We ran PET-MAD-S 1.6 (machine-learned potential) on Ga2AlAsBi2 [P3m1] (remark: without LO-TO splitting) and found that its highest-frequency Γ mode without LO–TO splitting is 344 cm⁻¹. When delafossite AgAlO2 [R-3m] (+1.5% biaxial strain in the (10-10) plane) is calculated with r2SCAN, the strain energy per atom is 6.293 meV atom⁻¹ and the mean in-plane stress (negative in compression) is 6.137 GPa.